Simulation summary

When VSe<sub>2</sub> (space group #187) is calculated with r2SCAN+rVV10, the volume is 20.5 Å³/atom.
We ran r2SCAN+rVV10 on Rb<sub>2</sub>BeGeBr<sub>6</sub> (space group #146) and found that its volume is 33.5 Å³/atom.
We ran r²SCAN on SrAgGa<sub>4</sub> (space group #63) and found that its volume is 20.6 Å³/atom.
When La2Pt6ZnB (lanthanum platinum zinc boride) (space group R-3m) is calculated with r²SCAN, the volume is 18.4 Å³/atom.